rutile TiO2 in P42/mnm, vanadium (V, which isn't a vacancy) on Ti's site, charge -1, spin 1, about D2h symmetry, nucleus: Ti with 6 O at 1.93 to 2.00 Å, 3.57 Å from the atom with the most spin, mean of 4 alike
functional: HSE06
remark: hardly checked against measurements for such a metal
isotropic ⁴⁷Ti hyperfine coupling a: -0.44 MHz
axial ⁴⁷Ti hyperfine coupling b (A∥ = a + 2b): -0.16 MHz